Calculated properties

MnCo3Pd [Imm2] (-1.2% biaxial strain in the (010) plane) was studied in HSE06, where its density of states N(E) averaged over approximately EF ± 0.2 eV equals 0.335 states/eV per atom, its spin polarization near the Fermi level equals -37.50 % and its highest spin moment of any atom equals 3.730 μB.